Computed values

compound  system  functional  DOS within ~0.2 eV of E_F [states/eV per atom]  DOS spin polarization near E_F [%]  maximum atom-resolved spin moment [μB]
Al5 Fe4 Ir1  thin film exposing the (110) face, about 8 Å thick, with Zn for the outermost Al  HSE12  0.217  -1.16  3.149